Calculated properties

aqueous [Au(NH3)2(OH)(H2O)]²⁺, square planar, singlet / B3LYP-D4/C-PCM with no outer waters / Au–NH3 bond length 2.047 Å / bond distance between gold and the hydroxyl oxygen 1.951 Å / Au–OH₂ distance 2.083 Å
[Au(NH3)2]⁺ dissolved in water, S = 0 state in a linear coordination environment / B3LYP-D4/C-PCM with no outer waters / Au–NH3 bond length 2.064 Å